ωB97M-V/SMD//B3LYP-D4 gives the aqueous cleavage of the Si-O bond of Si(C2H5)(OH)2-OSiH3 (a cluster model of a low-k film or a silane's monolayer) by HF (3 extra explicit H2O, [etchant] = 1 M, associative pathway) (remark: this method missed its lab check) an electronic energy change on forming the reactant complex from the isolated reactants of -36.3 kJ/mol, an electronic energy of TS1 (Si–F bond formation and H transfer) relative to the separated reactants of 1.9 kJ/mol, an electronic energy ΔE of the first intermediate (an adduct) with the separated reactants as zero of -6.5 kJ/mol, an electronic energy ΔE of the second TS (transfer of H) measured from the separated reactants of -8.5 kJ/mol, an electronic energy of the adduct intermediate IM2 with respect to the separated reactants of -19.3 kJ/mol and a third-step (Si–O bond scission) transition-state electronic energy relative to the reactants at infinite separation of -16.4 kJ/mol.

r2SCAN+rVV10 predicts that SnEt4 adsorbed on bare Cu(111) (coverage 0.67 per nm², intact) (remark: this method missed its lab check) has an adsorption energy, defined as E(adsorbate/surface) − E(surface) − E(free adsorbate) of -0.96 eV.

r2SCAN+rVV10 gives one W atom on free-standing monolayer h-BN with a single B vacancy, at 4% biaxial tension (where it lands) a Bader charge on the W atom of 1.49 e, a m_Hirshfeld(W) of 2.48 μB, a net spin magnetization of 3 μB and a nearest-neighbor W–N distance of 1.94 Å.

harmonic transition-state theory on RPBE//rev-vdW-DF2 gives the reaction Si2H6* → 2 SiH3* on Ni/Si-terminated NiSi(111) (remark: the reactant is unbound in this method, so this means little) a log10 of the rate constant of the forward reaction in s⁻¹ at 200 °C of 6.6, a log10 of the rate constant of the forward reaction in s⁻¹ at 300 °C of 7.7 and a log10 of the rate constant of the forward reaction in s⁻¹ at 400 °C of 8.4.